Simulation summary

According to MS1, SrBi2S4 in R-3m, No. 166 has an electron band mass of 0.32 m0.
According to r2SCAN meta-GGA, NiSeO3 in Pnma (-1.5% biaxial strain in the (001) plane) (remark: not the ground state; doubtful) has an electron band mass of 2.22 m0.